First-principles data

Pd2Si (dipalladium silicide) (P-62m), dissolved Fe, Δμ_i ≤ 0 and vacancy E_f ≥ 0 as the only bounds on the rich limits, no limits from other compounds / optB86b-vdW on r²SCAN geometries (remark: not checked against measurements; this route is in doubt) / Q_int (equilibrium, Pd-rich, from the most stable site) 2.94 eV / Q_int (equilibrium, Si-rich, from the most stable site) 2.73 eV
o-hafnium dioxide (Pca2_1), Ti_Hf-Zr_Hf associate, -2 charge state, S = 1, near-C1 symmetry / DD-PBE0 on HSE06 geometries (remark: the electron may be partly the host's own) / total hafnium spin population 0.09 electrons / total oxygen spin population 0.26 electrons / total titanium spin population 1.64 electrons / total zirconium spin population 0.01 electrons
a-In–Ga–Zn–O with cation ratio In:Ga:Zn = 4:1:1, O atom (bonded to 4 In; 3.11 Å from the defect) at an O vacancy (charge 0; the missing O was bonded to 4 In; nearest metals In at 1.8 Å, In at 2.1 Å, In at 2.2 Å, In at 2.8 Å and In at 3.5 Å) / HSE06 on r²SCAN geometries (remark: such values missed their lab check; a learned potential made the glass; includes a lasting rearrangement of the glass) / ¹⁷O quadrupole coupling constant (C_Q) -1.32 MHz
bare Ta(110), C atom (in C2H4; bonded to H and C, and to 3 Ta of the surface) of reacted GaEt3 (split into C2H5Ga (on Ta), C2H5 (on Ta), C2H4 (on Ta) and H (on Ta)), coverage 0.81 per nm² / RPBE ΔSCF on r²SCAN+rVV10 geometries (remark: its lab check passed, but had no case like this; other products may be lower) / C 1s binding energy (referenced to the Fermi level, calibrated to one measured line) 283.56 eV
(-111)-oriented monoclinic ZrO2 after surface hydroxylation (4.5 × 10¹⁴ OH/cm² in bridging sites), C atom (bonded to H and 2 N; C-N 1.33 to 1.35 Å) of intact adsorbed 1,2,4-triazole, adsorbed at an areal density of 0.75/nm² / PBEsol ΔSCF on r²SCAN+rVV10 geometries (remark: its lab check passed, but had no case like this) / C 1s binding energy (referenced to the vacuum level of the adsorbate-free surface, calibrated to one measured line) 291.26 eV
the aqueous cleavage of the Si-H bond of SiH(OH)2-H by F⁻, 3 further explicit waters, etchant at 1 mol/L, associative path / ωB97M-V/SMD//B3LYP-D4 (remark: this method missed its lab check) / electronic energy of the post-reaction complex with respect to the separated reactants -104.8 kJ/mol
solid Ba(C17H29)2(thf) (C17H29 has SMILES CC(C)(C)c1cc(C(C)(C)C)[c-](C(C)(C)C)c1), molecular crystal, space group P21/c, 4 formula units per primitive cell / rev-vdW-DF2 / average barium–oxygen bond length 2.769 angstrom / average barium–carbon bond length 3.034 angstrom / minimum intermolecular C–H distance 2.62 angstrom / shortest intermolecular d(H···H) 2.14 angstrom / shortest intermolecular d(C···C) 3.51 angstrom
ZrSi2 (zirconium disilicide) (Cmcm), free-standing 0.93 nm diameter [100] nanowire, periodic Zr5Si10 cell of 15 atoms, current parallel to the wire, at 300 K / PBEsol on rescaled r²SCAN geometries (remark: not checked against measurements; partly reconstructed from the ideal cut; its moments gain little, and may vanish with more k-points) / ballistic Landauer conductance at μ − E_F = -0.2 eV 3.89 G₀ / ballistic Landauer conductance at μ − E_F = -0.1 eV 2.70 G₀ / ballistic Landauer conductance at μ − E_F = +0.1 eV 3.18 G₀ / ballistic Landauer conductance at μ − E_F = +0.2 eV 3.36 G₀